trigonal Zr₄V₂C₃N₃ in P3m1, #156 was studied in DFT-LDA, where its D(E) averaged from about 0.4 eV below to about 0.4 eV above EF equals 0.519 states/eV per atom and its largest atomic spin magnetic moment equals 0.000 μB.
A neutral Hf-site vacancy (site 3 of 3) in triclinic ScHf₅N₅ in P1̄, #2 (33 atoms/cell) was studied in DFT (PBEsol), where its D(E) averaged from about 0.4 eV below to about 0.4 eV above EF equals 0.308 states/eV per atom.
Within r2SCAN meta-GGA, Ir at the Co position in hexagonal WCo in P6₃/mmc, #194 (on 1 of 18 sublattice sites) is found to have a D(E) averaged from about 0.4 eV below to about 0.4 eV above EF of 0.825 states/eV per atom.
Mn at the Co position in tetragonal U₂Co₂Al in P4/mbm, #127 (on 1 of 12 sublattice sites) was studied in DFT (PBEsol), where its D(E) averaged from about 0.4 eV below to about 0.4 eV above EF equals 1.844 states/eV per atom.
Within PBEsol+SOC, L12 TiPd₃ is found to have a D(E) averaged from about 0.4 eV below to about 0.4 eV above EF of 0.833 states/eV per atom.
Within r2SCAN meta-GGA, Ta substituting for Zr in Hf6Zr2Mn in P-62m (1 in 6) is found to have a D(E) averaged from about 0.4 eV below to about 0.4 eV above EF of 1.061 states/eV per atom.
Within HISS, Pb substituting for Si in CsCl-type RuSi in Pm-3m (1 in 16) is found to have a D(E) averaged from about 0.4 eV below to about 0.4 eV above EF of 0.108 states/eV per atom.
Within HSE06 hybrid DFT, monoclinic Sc₄GeTe₄ in C2/m, #12 is found to have a D(E) averaged from about 0.4 eV below to about 0.4 eV above EF of 0.073 states/eV per atom.
Cl at the O position (next to 2 Ta) in trigonal Ba₃Ta₂TiO₉ in P3̄m1, #164 (on 1 of 27 sublattice sites) was studied in TM, where its D(E) averaged from about 0.4 eV below to about 0.4 eV above EF equals 0.268 states/eV per atom.
Within HSE06 hybrid DFT, Cu at the Ag position in tetragonal RhPtAg in P4/nmm, #129 (12.5% Cu doping) is found to have a D(E) averaged from about 0.4 eV below to about 0.4 eV above EF of 0.558 states/eV per atom.
TiPd14Sn in P4/mmm was studied in HSE06 hybrid DFT, where its D(E) averaged from about 0.4 eV below to about 0.4 eV above EF equals 0.626 states/eV per atom.
Within DFT (PBEsol), β-Cr2N in P-31m is found to have a D(E) averaged from about 0.4 eV below to about 0.4 eV above EF of 1.043 states/eV per atom.
Within PBEsol+SOC, Y at the Pd position in trigonal Pd₂In₃ in P3̄m1, #164 (16.7% Y doping) is found to have a D(E) averaged from about 0.4 eV below to about 0.4 eV above EF of 0.415 states/eV per atom.
Al at the Si position in hexagonal La₂RhSi₃ in P6/mmm, #191 (on 1 of 12 sublattice sites) was studied in DFT (PBEsol), where its D(E) averaged from about 0.4 eV below to about 0.4 eV above EF equals 0.497 states/eV per atom.
Bi substituting for Ti (site 3 of 3) in Hf2ZrTi3N6 in Cm (11.1% Bi) was studied in optB88-vdW, where its D(E) averaged from about 0.4 eV below to about 0.4 eV above EF equals 0.365 states/eV per atom.
Zr substituting for Lu in LuPtAl in Pnma (1 in 8) was studied in TM, where its D(E) averaged from about 0.4 eV below to about 0.4 eV above EF equals 0.509 states/eV per atom.